{"compound": "Si–O bond cleavage in Si(OH)3-OSi(OH)3 (a cluster model of SiO2) by OH⁻ in aqueous solution", "system": "microsolvated by 3 extra waters, 1 mol/L etchant, associative route", "method": "ωB97M-V/SMD//B3LYP-D4", "remark": "this method missed its lab check", "gas-phase electronic part of the Gibbs energy barrier at 25 °C [kJ/mol]": 43.5, "continuum solvation part of the Gibbs energy barrier at 25 °C [kJ/mol]": 1.9, "zero-point part of the Gibbs energy barrier at 25 °C [kJ/mol]": -4.8, "thermal enthalpy part of the Gibbs energy barrier at 25 °C [kJ/mol]": -2.4, "entropic (-TΔS) part of the Gibbs energy barrier at 25 °C [kJ/mol]": 5.4}
{"compound": "the aqueous cleavage of the Si-Ge bond of SiH3-GeH3 (a cluster model of SiGe) by OH⁻", "system": "3 further explicit waters, etchant at 1 mol/L, associative path", "method": "ωB97M-V/SMD//B3LYP-D4", "remark": "this method missed its lab check; ωB97M-V's barriers for Ge and SiGe are far above those from measured etch rates", "gas-phase electronic part of the Gibbs energy barrier at 25 °C [kJ/mol]": -67.6, "continuum solvation part of the Gibbs energy barrier at 25 °C [kJ/mol]": 54.8, "zero-point part of the Gibbs energy barrier at 25 °C [kJ/mol]": 12.4, "thermal enthalpy part of the Gibbs energy barrier at 25 °C [kJ/mol]": -3.4, "entropic (-TΔS) part of the Gibbs energy barrier at 25 °C [kJ/mol]": 56.6}